crystal, symmetry, case, functional, remark, electron affinity [eV], expt.
ordered Ga0.5Al0.5P, #160, "(11-20) surface plane, 3.9 Å thick film", PBE, -, 3.7, -
cinnabar HgTe, #152, "(10-10) surface plane, 6.5 Å thick film", PBE+D3(BJ), -, 4.3, HgTe (F-43m): electron affinity = 5.5 eV
TlAs, -, "(110) film, about 9 Å thick", PBE, -, 4.4, -
Bi2InSbS2Te4, -, "substitutional Zr impurity at the Bi site (site 2 of 2) in a sheet, on 1 of 4 sublattice sites", r2SCAN, doubtful, 4.8, -